Relaxed structures from a DFT study of these cases:
- an O vacancy with added NH near the interface of SiO2 on the polar faces of 4H-SiC (model 3)
- an O vacancy near the interface of SiO2 on the polar faces of 4H-SiC (model 3)

They can include metastable forms and reference structures, such as a clean host or a free molecule. Learned potentials proposed many of the starting structures, and made any amorphous part.

A periodic cell (C91H9NO61Si119, charge -1, net moment 1 μB), relaxed in HSE06:
281
Lattice="11.0972 0 0 -0.4268 11.089 0 -0.2774 0.1456 26.3739" pbc="T T T"
C 4.111 4.499 0.61
C 3.271 7.487 0.585
C 0.033 0.058 0.749
C 8.028 0.794 0.673
C 5.022 1.529 0.703
C 1.95 2.187 0.749
C 10.124 3.018 0.731
C 7.124 3.767 0.682
C 1.148 5.225 0.747
C 5.504 9.65 0.679
C 9.29 5.972 0.79
C 6.306 6.713 0.762
C 0.329 8.176 0.792
C 8.509 8.983 0.812
C 2.406 10.415 0.83
Si 3.707 2.755 1.242
Si 9.767 1.269 1.279
Si 6.73 2.03 1.314
Si 0.721 3.502 1.342
Si 8.841 4.247 1.323
Si 5.839 4.986 1.308
Si 2.859 5.745 1.27
Si 8.024 7.208 1.348
Si 5.006 7.944 1.302
Si 4.181 10.888 1.284
Si -0.111 6.46 1.371
Si 2.025 8.661 1.372
Si 10.225 9.449 1.409
Si 7.172 10.186 1.367
Si 1.621 0.548 1.622
C 9.726 1.28 3.196
C 6.722 2.025 3.197
C 3.716 2.764 3.163
C 0.742 3.502 3.229
C 8.849 4.24 3.212
C 5.852 4.983 3.193
C 2.879 5.734 3.177
C -0.102 6.462 3.25
C 8.012 7.218 3.228
C 5.004 7.943 3.194
C 7.162 10.165 3.235
C 4.163 10.89 3.194
C 2.036 8.667 3.255
C 10.174 9.428 3.28
C 1.61 0.546 3.409
Si 6.296 0.3 3.843
Si 8.434 2.512 3.835
Si 5.431 3.259 3.819
Si 2.453 4.005 3.83
Si 7.57 5.477 3.837
Si 4.578 6.218 3.832
Si 6.719 8.433 3.845
Si 3.341 1.051 3.885
Si 0.307 1.796 3.905
Si 10.559 4.738 3.861
Si 1.606 6.946 3.872
Si 9.721 7.698 3.878
Si 3.739 9.17 3.859
Si 0.766 9.888 3.942
Si 8.876 10.656 3.869
C 6.297 0.297 5.729
C 8.433 2.514 5.727
C 5.437 3.259 5.712
C 2.457 4.003 5.728
C 10.568 4.741 5.75
C 7.574 5.476 5.728
C 4.583 6.216 5.723
C 6.718 8.427 5.732
C 3.737 9.173 5.747
C 3.328 1.049 5.764
C 0.319 1.791 5.778
C 1.609 6.951 5.759
C 9.717 7.696 5.763
C 0.762 9.903 5.807
C 8.868 10.651 5.754
Si 6.719 2.026 6.345
Si 5.862 4.984 6.349
Si 1.61 0.556 6.4
Si 9.712 1.289 6.379
Si 3.737 2.778 6.369
Si 0.752 3.516 6.388
Si 8.859 4.244 6.356
Si 2.885 5.72 6.378
Si -0.099 6.465 6.389
Si 8.005 7.199 6.367
Si 5.012 7.935 6.368
Si 2.039 8.67 6.407
Si 10.145 9.418 6.402
Si 7.152 10.15 6.356
Si 4.169 10.895 6.376
C 9.717 1.287 8.246
C 6.716 2.024 8.22
C 3.73 2.779 8.245
C 8.867 4.248 8.231
C 5.862 4.983 8.229
C 8.013 7.201 8.246
C 5.008 7.93 8.248
C 7.152 10.141 8.228
C 4.16 10.89 8.247
C 1.606 0.558 8.283
C 0.755 3.515 8.271
C 2.884 5.721 8.264
C -0.093 6.474 8.272
C 2.033 8.673 8.286
C 10.15 9.423 8.279
Si 8.006 0.782 8.837
Si 7.156 3.758 8.841
Si 10.991 0.062 8.919
Si 4.996 1.535 8.86
Si 2.037 2.286 8.92
Si 10.138 3.011 8.886
Si 4.159 4.491 8.901
Si 1.18 5.239 8.915
Si 9.3 5.97 8.886
Si 6.303 6.706 8.867
Si 3.303 7.438 8.92
Si 0.327 8.195 8.941
Si 8.447 8.927 8.89
Si 5.443 9.655 8.869
Si 2.454 10.401 8.909
C 7.999 0.767 10.687
C 4.981 1.529 10.729
C 7.161 3.754 10.703
C 6.315 6.705 10.74
C 5.439 9.645 10.745
C -0.113 0.073 10.813
C 2.041 2.294 10.815
C 10.133 3.005 10.764
C 4.16 4.493 10.798
C 1.176 5.242 10.802
C 9.315 5.972 10.769
C 3.293 7.431 10.819
C 8.464 8.93 10.774
C 2.447 10.404 10.791
C 0.332 8.208 10.852
Si 6.716 2.007 11.24
Si 7.156 10.144 11.347
Si 1.601 0.566 11.438
Si 9.658 1.29 11.408
Si 0.733 3.517 11.425
Si 8.864 4.244 11.372
Si 5.891 4.976 11.356
Si 8.033 7.199 11.368
Si 5.018 7.913 11.375
Si 4.162 10.885 11.372
Si 3.756 2.775 11.469
Si 2.868 5.701 11.479
Si -0.086 6.474 11.467
Si 2.045 8.698 11.488
Si 10.153 9.452 11.493
C 6.705 1.966 13.025
C 8.859 4.263 13.236
C 5.91 4.974 13.206
C 8.053 7.209 13.225
C 5.027 7.872 13.24
C 7.143 10.118 13.209
C 4.18 10.871 13.247
C 1.603 0.599 13.299
C 9.587 1.295 13.287
C 0.704 3.526 13.279
C 3.795 2.779 13.429
C 2.864 5.674 13.418
C -0.066 6.487 13.379
C 2.076 8.723 13.417
C 10.168 9.484 13.443
Si 6.316 0.312 13.727
Si 6.744 8.379 13.779
Si 3.346 1.021 13.897
Si 0.197 1.804 13.913
Si 8.261 2.585 13.861
Si 5.649 3.23 13.878
Si 10.523 4.746 13.934
Si 7.596 5.495 13.861
Si 4.626 6.129 13.865
Si 3.852 9.153 13.944
Si 1.651 6.996 14.029
Si 9.719 7.718 13.96
Si 8.784 10.677 13.959
Si 2.373 3.905 14.051
Si 0.813 10.023 14.06
C 7.005 3.102 15.226
O 6.422 0.452 15.35
H 7.601 5.577 15.334
H 9.627 7.67 15.437
O 6.715 8.239 15.401
O 3.434 0.837 15.514
N -0.072 1.854 15.513
O 4.782 5.928 15.476
O 10.269 4.891 15.559
O 4.237 9.107 15.572
O 8.445 10.635 15.586
O 2.061 3.664 15.667
O 1.798 7.195 15.666
O 1.041 10.245 15.703
H 7.06 3.318 16.283
Si 5.571 8.707 16.445
Si 7.11 11.049 16.409
Si 0.958 2.637 16.495
Si 2.382 0.22 16.578
Si 10.564 4.913 17.14
Si 4.691 6.033 17.067
Si 1.871 6.805 17.234
O 6.324 9.894 17.252
O 7.883 1.139 17.439
O 1.771 1.508 17.351
O 3.169 5.912 17.54
O 0.556 6.001 17.54
O 5.253 7.502 17.474
O 0.121 3.523 17.597
O 5.49 4.831 17.771
O 2.717 10.561 17.796
O 9.345 5.498 18.06
O 1.854 7.915 18.418
Si 7.598 1.626 18.922
O 7.043 3.143 18.965
Si 5.75 4.089 19.174
Si 9.651 6.317 19.444
O 10.525 7.7 19.439
Si 2.59 10.561 19.401
O 6.518 0.671 19.677
O 8.991 1.55 19.745
O 4.497 3.188 19.651
Si 0.93 8.263 19.711
O 1.171 9.87 19.848
O 3.836 9.638 19.913
O 8.203 6.748 20.004
O 3.087 0.955 20.069
O 6.049 5.218 20.289
O 10.428 5.251 20.404
O 5.873 7.869 20.498
Si 3.865 2.19 20.765
Si 6.796 6.57 20.753
Si 4.78 8.944 21.02
O 1.378 7.657 21.163
Si 6.285 0.601 21.286
Si 9.063 1.667 21.344
O 5.042 1.546 21.679
O 9.447 3.166 21.748
O 5.593 10.16 21.741
O 2.946 3.062 21.765
Si 10.36 4.487 21.814
O 10.128 0.65 21.999
O 7.617 1.233 21.958
O 3.828 8.138 22.04
O 2.787 5.711 22.092
O 7.122 6.381 22.336
Si 2.479 7.293 22.286
O 0.701 4.134 22.433
Si 2.298 4.263 22.617
O 9.622 5.472 22.84
O 8.763 9.638 23.269
Si 8.235 5.989 23.423
Si 9.504 11.067 23.443
O 2.037 7.604 23.855
O -0.127 11.051 24.119
O 2.69 4.206 24.206
O 8.67 7.278 24.276
Si 8.074 8.741 24.423
O 9.022 0.823 24.467
O 7.686 4.962 24.514
O 6.469 8.64 24.533
O 5.244 4.082 24.63
O 7.168 2.448 24.669
O 3.977 9.105 24.693
O 5.952 11.119 24.682
O 4.086 6.396 24.768
Si 3.181 7.727 25.049
Si 3.901 4.816 25.115
Si 7.591 1.002 25.195
Si 6.734 3.879 25.207
Si 5.393 9.682 25.201
Si 0.819 0.404 25.571
O 1.361 1.974 25.723
O 8.56 9.409 25.803
O 1.74 10.562 25.797
H 4.751 1.659 25.979
H 9.882 3.186 26.008
H 0.817 5.363 26.024
H 6.048 6.858 26.042
H 9.044 6.136 26.075
H 0.05 8.332 26.069

A periodic cell (C91H9NO61Si119, charge -2), relaxed in HSE06:
281
Lattice="11.0972 0 0 -0.4268 11.089 0 -0.2774 0.1456 26.3739" pbc="T T T"
C 4.109 4.494 0.612
C 3.276 7.48 0.585
C 8.03 0.79 0.675
C 5.027 1.525 0.711
C 10.129 3.012 0.736
C 7.125 3.764 0.678
C 5.505 9.646 0.682
C 0.038 0.054 0.75
C 1.956 2.181 0.756
C 1.153 5.218 0.753
C 9.295 5.966 0.788
C 6.311 6.709 0.765
C 0.335 8.17 0.796
C 8.514 8.978 0.817
C 2.41 10.41 0.831
Si 9.772 1.263 1.285
Si 6.735 2.027 1.321
Si 3.713 2.751 1.252
Si 8.845 4.241 1.324
Si 5.841 4.981 1.311
Si 2.864 5.739 1.278
Si 5.011 7.939 1.306
Si 4.186 10.884 1.292
Si 0.727 3.496 1.351
Si -0.105 6.453 1.374
Si 8.03 7.202 1.354
Si 2.033 8.655 1.375
Si 10.231 9.444 1.414
Si 7.177 10.181 1.37
Si 1.626 0.541 1.627
C 9.737 1.272 3.202
C 6.735 2.018 3.203
C 3.729 2.757 3.171
C 0.754 3.494 3.236
C 8.86 4.232 3.214
C 5.864 4.976 3.196
C 2.891 5.727 3.182
C 8.024 7.211 3.232
C 5.017 7.937 3.199
C 7.175 10.158 3.238
C 4.176 10.884 3.199
C -0.091 6.454 3.251
C 2.049 8.661 3.258
C 10.186 9.422 3.284
C 1.623 0.539 3.412
Si 8.448 2.505 3.846
Si 5.445 3.251 3.831
Si 2.467 3.996 3.84
Si 7.584 5.469 3.845
Si 4.592 6.211 3.841
Si 6.311 0.294 3.855
Si 3.354 1.043 3.893
Si 0.319 1.788 3.916
Si 10.572 4.731 3.869
Si 1.618 6.939 3.877
Si 9.735 7.69 3.885
Si 6.733 8.428 3.855
Si 3.753 9.165 3.868
Si 0.778 9.881 3.949
Si 8.889 10.648 3.88
C 6.32 0.289 5.739
C 8.454 2.505 5.736
C 5.46 3.248 5.722
C 2.479 3.991 5.735
C 7.595 5.467 5.733
C 4.604 6.209 5.729
C 6.741 8.423 5.741
C 3.349 1.038 5.768
C 0.337 1.78 5.786
C 10.587 4.731 5.754
C 1.626 6.943 5.76
C 9.737 7.686 5.765
C 3.758 9.169 5.753
C 0.779 9.894 5.812
C 8.887 10.642 5.763
Si 1.632 0.546 6.411
Si 9.73 1.278 6.398
Si 6.743 2.015 6.366
Si 3.761 2.764 6.383
Si 0.774 3.505 6.398
Si 8.881 4.234 6.372
Si 5.885 4.975 6.362
Si 2.903 5.713 6.384
Si -0.079 6.455 6.4
Si 8.028 7.191 6.376
Si 5.033 7.931 6.377
Si 2.059 8.662 6.413
Si 10.162 9.405 6.416
Si 7.177 10.145 6.383
Si 4.194 10.891 6.393
C 6.749 2.01 8.239
C 8.896 4.235 8.243
C 5.889 4.973 8.237
C 8.041 7.191 8.247
C 5.036 7.929 8.249
C 1.637 0.545 8.287
C 9.742 1.272 8.262
C 3.762 2.759 8.253
C 0.784 3.501 8.273
C 2.904 5.714 8.26
C -0.069 6.46 8.279
C 2.061 8.664 8.285
C 10.171 9.405 8.288
C 7.186 10.138 8.258
C 4.196 10.89 8.263
Si 8.038 0.779 8.894
Si 5.04 1.534 8.905
Si 2.067 2.275 8.933
Si 10.172 2.994 8.903
Si 7.185 3.739 8.862
Si 4.174 4.478 8.895
Si 1.202 5.222 8.928
Si 9.321 5.961 8.903
Si 6.333 6.706 8.869
Si 3.334 7.43 8.921
Si 0.357 8.183 8.948
Si 8.47 8.906 8.925
Si 5.475 9.653 8.892
Si 2.493 10.39 8.915
Si -0.502 11.13 8.925
C 7.192 3.744 10.716
C 6.344 6.713 10.726
C 8.048 0.772 10.762
C 5.043 1.538 10.788
C 2.077 2.278 10.823
C 10.176 2.982 10.774
C 4.164 4.481 10.764
C 1.198 5.218 10.813
C 9.34 5.959 10.78
C 3.332 7.426 10.807
C 0.371 8.191 10.85
C 8.485 8.893 10.817
C 5.48 9.649 10.761
C 2.505 10.389 10.785
C -0.492 11.125 10.798
Si 5.893 4.984 11.296
Si 1.65 0.534 11.415
Si 9.75 1.262 11.449
Si 6.772 2.026 11.373
Si 8.899 4.224 11.381
Si 8.047 7.148 11.443
Si 5.054 7.919 11.384
Si 7.194 10.135 11.396
Si 4.21 10.888 11.406
Si 3.788 2.779 11.504
Si 0.764 3.488 11.458
Si 2.896 5.7 11.463
Si -0.059 6.462 11.469
Si 2.089 8.686 11.486
Si 10.183 9.422 11.502
C 5.856 5.014 13.077
C 1.681 0.536 13.242
C 6.784 2.014 13.202
C 8.918 4.236 13.21
C 5.059 7.901 13.243
C 9.749 1.256 13.318
C 0.739 3.491 13.344
C 8.047 7.101 13.337
C 7.183 10.111 13.257
C 4.234 10.887 13.274
C 2.882 5.7 13.377
C -0.033 6.479 13.368
C 2.125 8.709 13.401
C 10.189 9.433 13.429
C 3.816 2.798 13.456
Si 6.361 0.331 13.789
Si 4.639 6.162 13.832
Si 6.779 8.35 13.82
Si 3.384 1.021 13.922
Si 0.386 1.707 13.947
Si 8.434 2.57 13.949
Si 10.537 4.755 13.898
Si 7.497 5.255 13.936
Si 5.684 3.377 13.963
Si 2.423 3.966 14.036
Si 1.675 7.001 14.018
Si 9.733 7.673 13.981
Si 3.889 9.174 13.968
Si 0.842 9.973 14.036
Si 8.843 10.657 13.97
C 6.842 4.094 15.205
O 6.454 0.483 15.41
H 8.72 2.373 15.379
O 6.754 8.238 15.443
O 3.387 0.803 15.521
O 10.194 4.924 15.51
O 4.67 6.077 15.458
H 9.716 7.667 15.462
N 0.707 1.57 15.607
O 4.287 9.135 15.591
O 0.989 10.185 15.643
O 8.506 10.67 15.609
O 2.087 3.958 15.673
O 1.761 7.21 15.657
H 7.186 3.775 16.174
Si 7.162 11.075 16.434
Si 2.053 0.494 16.455
Si 5.609 8.73 16.471
Si 1.225 2.839 16.576
Si 10.499 4.952 17.082
Si 4.651 6.094 17.051
Si 1.813 6.851 17.231
O 6.391 9.906 17.279
O 7.921 1.179 17.46
O 2.133 1.901 17.5
O 0.027 3.524 17.458
O 0.52 5.992 17.52
O 5.273 7.531 17.5
O 3.138 6.019 17.575
O 5.394 4.874 17.783
O 2.209 10.662 17.757
O 9.281 5.511 18.013
O 1.727 7.937 18.439
Si 7.557 1.691 18.915
O 6.968 3.192 18.96
Si 5.649 4.111 19.163
Si 2.385 10.598 19.331
Si 9.54 6.298 19.421
O 10.412 7.677 19.456
O 6.479 0.718 19.646
O 4.406 3.189 19.629
Si 0.814 8.251 19.742
O 8.935 1.638 19.774
O 3.714 9.683 19.751
O 8.08 6.725 19.956
O 1.055 9.842 19.961
O 2.97 0.944 20.11
O 5.933 5.219 20.316
O 10.294 5.198 20.369
O 5.743 7.88 20.448
Si 3.77 2.192 20.737
Si 6.675 6.59 20.724
Si 4.637 8.993 20.886
Si 6.207 0.626 21.242
O 1.238 7.584 21.186
Si 8.995 1.678 21.373
O 4.978 1.584 21.646
O 5.465 10.182 21.64
O 2.871 3.077 21.757
O 9.399 3.154 21.843
Si 10.287 4.496 21.811
O 3.68 8.225 21.94
O 10.073 0.647 21.991
O 7.547 1.208 21.959
O 2.779 5.733 22.094
O 7.044 6.449 22.312
Si 2.404 7.305 22.264
O 0.648 4.21 22.423
Si 2.253 4.291 22.606
O 9.538 5.506 22.804
O 8.78 9.623 23.274
Si 8.152 6.017 23.39
Si 9.497 11.065 23.438
O 2.025 7.6 23.859
O -0.131 11.075 24.113
O 2.65 4.223 24.2
O 8.624 7.27 24.279
Si 8.07 8.745 24.427
O 9.006 0.802 24.47
O 7.597 4.985 24.475
O 6.465 8.667 24.53
O 5.201 4.025 24.642
O 7.189 2.457 24.669
O 3.974 9.093 24.688
O 5.925 11.138 24.692
O 4.086 6.382 24.764
Si 3.179 7.714 25.041
Si 3.876 4.802 25.111
Si 7.582 1.003 25.198
Si 6.707 3.874 25.2
Si 5.38 9.691 25.202
Si 0.82 0.406 25.571
O 1.367 1.973 25.728
O 8.57 9.398 25.808
O 1.741 10.562 25.796
H 4.755 1.656 25.987
H 9.891 3.178 26.013
H 0.826 5.353 26.029
H 6.055 6.853 26.045
H 9.046 6.132 26.072
H 0.057 8.327 26.073

A periodic cell (C91H9NO61Si119, charge -2), relaxed in HSE06:
281
Lattice="11.0972 0 0 -0.4268 11.089 0 -0.2774 0.1456 26.3739" pbc="T T T"
C 4.106 4.497 0.606
C 3.264 7.486 0.583
C 8.022 0.793 0.676
C 5.017 1.528 0.704
C 10.118 3.016 0.733
C 7.121 3.768 0.678
C 1.142 5.223 0.747
C 5.499 9.649 0.682
C 0.028 0.057 0.751
C 1.945 2.184 0.75
C 9.284 5.971 0.791
C 6.301 6.712 0.763
C 0.323 8.175 0.793
C 8.503 8.983 0.815
C 2.402 10.414 0.832
Si 3.702 2.753 1.244
Si 9.761 1.267 1.285
Si 6.725 2.03 1.316
Si 0.716 3.5 1.346
Si 8.836 4.246 1.326
Si 5.834 4.984 1.309
Si 2.854 5.743 1.27
Si 5.001 7.943 1.306
Si 4.176 10.886 1.29
Si -0.117 6.458 1.373
Si 8.018 7.207 1.353
Si 2.02 8.66 1.376
Si 10.219 9.447 1.414
Si 7.167 10.185 1.373
Si 1.616 0.546 1.626
C 9.719 1.276 3.198
C 6.717 2.022 3.197
C 3.712 2.761 3.163
C 0.736 3.499 3.229
C 8.842 4.238 3.212
C 5.847 4.981 3.192
C 2.875 5.731 3.174
C -0.108 6.46 3.249
C 8.005 7.217 3.23
C 4.999 7.941 3.196
C 7.156 10.163 3.238
C 4.159 10.887 3.197
C 2.032 8.665 3.256
C 10.167 9.426 3.282
C 1.605 0.543 3.41
Si 8.429 2.51 3.841
Si 5.426 3.256 3.825
Si 2.449 4.002 3.832
Si 7.564 5.475 3.842
Si 4.573 6.216 3.837
Si 6.292 0.298 3.853
Si 3.336 1.048 3.891
Si 0.3 1.792 3.91
Si 10.553 4.737 3.864
Si 1.601 6.943 3.874
Si 9.715 7.696 3.884
Si 6.712 8.433 3.854
Si 3.734 9.168 3.867
Si 0.759 9.883 3.947
Si 8.869 10.652 3.877
C 6.293 0.293 5.736
C 8.427 2.511 5.728
C 5.434 3.255 5.714
C 2.455 3.998 5.725
C 10.56 4.739 5.745
C 7.567 5.475 5.728
C 4.579 6.215 5.724
C 6.712 8.428 5.739
C 3.322 1.043 5.766
C 0.31 1.784 5.778
C 1.604 6.947 5.755
C 9.709 7.692 5.764
C 3.733 9.171 5.753
C 0.753 9.895 5.809
C 8.86 10.645 5.758
Si 1.602 0.547 6.404
Si 9.701 1.282 6.388
Si 6.715 2.022 6.357
Si 3.735 2.772 6.377
Si 0.747 3.513 6.382
Si 8.851 4.242 6.363
Si 5.858 4.982 6.358
Si 2.881 5.718 6.381
Si -0.104 6.463 6.391
Si 7.996 7.199 6.376
Si 5.008 7.932 6.382
Si 2.034 8.665 6.414
Si 10.134 9.411 6.416
Si 7.148 10.148 6.38
Si 4.165 10.893 6.39
C 9.702 1.275 8.248
C 6.713 2.019 8.225
C 3.728 2.769 8.246
C 0.752 3.513 8.249
C 8.858 4.246 8.231
C 5.856 4.98 8.232
C 8.001 7.201 8.247
C 1.596 0.544 8.276
C 2.879 5.72 8.258
C -0.095 6.473 8.265
C 5.006 7.926 8.26
C 2.031 8.669 8.287
C 10.136 9.414 8.29
C 7.15 10.14 8.255
C 4.159 10.889 8.258
Si 10.978 0.053 8.929
Si 7.992 0.786 8.88
Si 5.003 1.534 8.886
Si 2.023 2.276 8.903
Si 10.139 2.999 8.869
Si 7.143 3.748 8.855
Si 4.151 4.487 8.903
Si 1.175 5.234 8.911
Si 9.293 5.98 8.88
Si 6.301 6.699 8.891
Si 3.3 7.434 8.931
Si 0.324 8.195 8.947
Si 8.435 8.913 8.929
Si 5.439 9.652 8.893
Si 2.453 10.397 8.916
C 7.979 0.778 10.742
C 10.14 2.988 10.722
C 7.149 3.75 10.711
C 9.316 5.989 10.741
C 10.966 0.06 10.814
C 4.994 1.534 10.757
C 2.016 2.276 10.772
C 4.145 4.485 10.781
C 1.173 5.238 10.79
C 6.31 6.693 10.765
C 3.293 7.428 10.826
C 0.333 8.214 10.848
C 8.447 8.903 10.825
C 5.438 9.642 10.763
C 2.452 10.401 10.791
Si 8.883 4.247 11.294
Si 1.589 0.553 11.423
Si 9.655 1.296 11.433
Si 6.712 2.032 11.36
Si 3.715 2.763 11.435
Si 0.726 3.504 11.403
Si 5.872 4.963 11.381
Si 8.023 7.152 11.45
Si 5.019 7.911 11.399
Si 7.148 10.14 11.396
Si 4.167 10.889 11.394
Si 2.866 5.694 11.481
Si -0.088 6.479 11.451
Si 2.046 8.697 11.497
Si 10.144 9.442 11.516
C 8.941 4.272 13.076
C 6.707 2.026 13.188
C 5.86 4.957 13.216
C 1.593 0.571 13.27
C 9.593 1.31 13.304
C 3.714 2.759 13.307
C 0.703 3.515 13.252
C -0.055 6.503 13.342
C 8.035 7.103 13.348
C 5.029 7.881 13.26
C 7.137 10.11 13.258
C 4.186 10.881 13.265
C 2.861 5.674 13.419
C 2.083 8.721 13.426
C 10.155 9.469 13.461
Si 6.319 0.336 13.783
Si 6.753 8.344 13.831
Si 3.321 1.03 13.859
Si 0.214 1.787 13.893
Si 8.332 2.723 13.928
Si 5.492 3.254 13.943
Si 10.54 4.76 13.865
Si 4.626 6.138 13.866
Si 2.365 3.89 14.01
Si 7.601 5.211 13.951
Si 1.646 6.991 14.021
Si 9.717 7.687 13.985
Si 3.857 9.165 13.96
Si 8.787 10.693 13.98
Si 0.806 10.014 14.062
C 7.692 3.88 15.221
O 6.42 0.486 15.406
H 5.204 3.171 15.383
O 3.405 0.87 15.483
N 0.045 1.755 15.503
O 10.433 4.963 15.496
O 4.802 6.01 15.486
H 9.714 7.662 15.467
O 6.713 8.238 15.457
O 2.079 3.663 15.639
O 4.241 9.131 15.592
O 8.449 10.648 15.613
O 1.761 7.172 15.668
O 1.053 10.237 15.705
H 7.209 3.736 16.173
Si 7.118 11.068 16.436
Si 0.995 2.634 16.474
Si 5.564 8.732 16.48
Si 2.371 0.251 16.56
Si 10.572 4.91 17.089
Si 4.694 6.066 17.072
Si 1.86 6.785 17.231
O 6.331 9.914 17.288
O 1.816 1.543 17.384
O 7.899 1.171 17.451
O 0.093 3.502 17.543
O 3.172 5.913 17.536
O 5.229 7.536 17.52
O 0.574 5.959 17.604
O 5.499 4.868 17.782
O 2.715 10.575 17.776
O 9.348 5.51 18.009
O 1.849 7.917 18.403
Si 7.606 1.664 18.924
O 7.048 3.176 18.998
Si 5.747 4.115 19.174
Si 9.653 6.309 19.399
O 10.522 7.699 19.437
Si 2.591 10.568 19.375
O 4.493 3.203 19.643
O 6.53 0.699 19.68
Si 0.93 8.263 19.693
O 8.995 1.584 19.762
O 1.177 9.87 19.84
O 3.841 9.646 19.894
O 8.201 6.734 19.971
O 3.094 0.954 20.068
O 6.027 5.237 20.307
O 10.406 5.236 20.378
O 5.891 7.893 20.501
Si 3.866 2.2 20.75
Si 6.802 6.581 20.739
Si 4.783 8.961 21.004
O 1.381 7.657 21.152
Si 6.285 0.622 21.282
Si 9.06 1.684 21.358
O 5.043 1.569 21.676
O 5.586 10.18 21.733
O 2.942 3.068 21.755
O 9.45 3.175 21.786
Si 10.36 4.502 21.801
O 10.121 0.655 22.006
O 7.614 1.244 21.971
O 3.831 8.154 22.027
O 2.805 5.722 22.087
O 7.14 6.402 22.324
Si 2.486 7.303 22.271
O 0.707 4.161 22.416
Si 2.304 4.274 22.603
O 9.637 5.5 22.83
O 8.758 9.636 23.272
Si 8.243 5.995 23.414
Si 9.497 11.067 23.446
O 2.041 7.609 23.844
O -0.134 11.048 24.123
O 2.692 4.21 24.195
O 8.664 7.276 24.288
Si 8.068 8.74 24.427
O 9.017 0.821 24.474
O 7.695 4.951 24.492
O 6.463 8.639 24.534
O 5.247 4.092 24.626
O 7.161 2.445 24.672
O 3.972 9.108 24.693
O 5.948 11.118 24.684
O 4.084 6.399 24.768
Si 3.176 7.729 25.045
Si 3.899 4.818 25.111
Si 7.586 1.001 25.2
Si 6.736 3.882 25.202
Si 5.388 9.682 25.204
Si 0.813 0.403 25.575
O 1.355 1.972 25.723
O 8.551 9.411 25.805
O 1.735 10.562 25.798
H 4.746 1.656 25.98
H 9.876 3.183 26.01
H 0.811 5.359 26.024
H 6.043 6.858 26.043
H 9.036 6.135 26.077
H 0.044 8.332 26.071
